| compound | system | theory | remark | lattice thermal conductivity at 200 K [W/(m K)] | lattice thermal conductivity at 400 K [W/(m K)] | lattice thermal conductivity at 600 K [W/(m K)] |
|---|---|---|---|---|---|---|
| cubic diamond (carbon) | substitutional N, charge -1, no free-carrier scattering, 1e20 defects/cm³ | PBEsol (partly with r2SCAN force constants) + T-matrix and Boltzmann transport | the same calculation in r2SCAN missed its lab check on dopants that give free carriers; from a small supercell, whose images affect the defect strongly | 1900 | 717 | 547 |
| 3C-silicon carbide | Er atom occupying a Si lattice site, charge -1, no free-carrier scattering, 1e20 defects/cm³ | PBEsol (partly with r2SCAN force constants) + T-matrix and Boltzmann transport | the same calculation in r2SCAN missed its lab check on dopants that give free carriers; the defect's scattering is probably a little low; from a small supercell, whose images affect the defect strongly | 188 | 132 | 101 |
| aluminum nitride (AlN) | Ag atom occupying an Al lattice site, charge -2, no free-carrier scattering, 1e20 defects/cm³, averaged over directions | HSE06 (partly with r2SCAN force constants) + T-matrix and Boltzmann transport | the same calculation in r2SCAN missed its lab check on dopants that give free carriers; the defect's scattering is probably a little low; from a small supercell, whose images affect the defect strongly | 153 | 97.4 | 72.5 |
| α-gallium oxide | Mg atom occupying a Ga lattice site, charge -1, no free-carrier scattering, 1e20 defects/cm³, averaged over directions | PBEsol (partly with r2SCAN force constants) + T-matrix and Boltzmann transport | the same calculation in r2SCAN missed its lab check on dopants that give free carriers; the defect's scattering is probably a little low | 24.9 | 10.6 | 6.95 |